Simulation summary

compound, system, method, remark, segregation energy from its most stable site in bulk Ir (negative if bound) (most stable site) [eV]
Mg segregated to the Σ11 (113)[1-10] symmetric tilt GB in face-centred cubic Ir, areal solute density 1.17 atoms/nm², GGA-PBEsol, the same calculation in r2SCAN missed its lab check, -0.25